Calculated properties

Task: estimate the r2SCAN on r2SCAN+rVV10 geometries result for a surface Si atom (bonded to 4 O, and to O of the adsorbate; 1.5 Å below the adsorbate-free surface's top heavy atom) beside intact adsorbed MeCHO on dried non-crystalline SiO2 with strained, surface-exposed Si and free OH at an areal density of 1.4 nm⁻² (adsorption density 0.69 nm⁻²) (remark: one small patch, and a learned potential made the glass; the surface is metastable, as it has a lower form; at best metastable, as a reacted form is lower).
Answer: ground-state Bader charge of Si 3.23 e and q_Bader(Si) with the core hole (hole charge included) 3.35 e

Task: estimate the r2SCAN on r2SCAN+rVV10 geometries result for a surface Si atom (bonded to 3 Si, and to Ga of the adsorbate; 0.2 Å below the adsorbate-free surface's top heavy atom) beside intact adsorbed GaEt3 on clean Si(100)-p(2×2) with buckled dimers (adsorption density 0.85 nm⁻²) (remark: at best metastable, as a reacted form is lower).
Answer: ground-state Bader charge of Si 0.23 e and q_Bader(Si) with the core hole (hole charge included) -1.20 e

Task: estimate the r²SCAN result for H(i)–P(Si) in β-silicon nitride (net charge -2 e).
Answer: ⟨q_Bader⟩ over 2 Si atoms at 3.0 Å from the defect centre 3.08 e, Bader effective charge of an individual Si atom at a distance of 3.1 Å from the defect center 3.07 e, Bader effective charge of an individual Si atom at a distance of 3.2 Å from the defect center 3.09 e, ⟨q_Bader⟩ over 2 N atoms at 3.3 Å from the defect centre -2.31 e, Bader effective charge of an individual Si atom at a distance of 3.4 Å from the defect center 3.09 e and Bader effective charge of an individual N atom at a distance of 3.4 Å from the defect center -2.31 e